Calculated properties

DFT-PBEsol predicts that NbTiHfN3 (Cmcm) has a density ρ of 9.564 g/cm3, an average nearest-neighbor distance of 2.157 Å, a unit-cell edge length a of 4.370 Å, a b-axis length of 13.12 Å and a unit-cell edge length c of 4.375 Å.